Computed values

Ga8TeSe4S3 in P3m1, -0.8% biaxial strain in the (0001) plane by GW (G₀W₀@r2SCAN) → calculated direct gap E_g,dir 1.492 eV
LiAgIn2Se4 in I-4 by DFT-PBEsol → bulk modulus 41 GPa